First-principles data

- bare C54-phase TiSi$_2$(001), surface Ti atom (bonded to H and 8 Si, and to S of the adsorbate; level with the adsorbate-free surface's top heavy atom) beside reacted H2S (split into SH (on Si and Ti) and H (on Si and Ti)), at a coverage of 0.64/nm²: r²SCAN on r²SCAN+rVV10 geometries (remark: the thin slab distorts; the surface is metastable, as it has a lower form; other products may be lower) ground-state Bader charge of Ti 1.32 e, Bader charge of Ti with the core hole (hole charge included) 0.92 e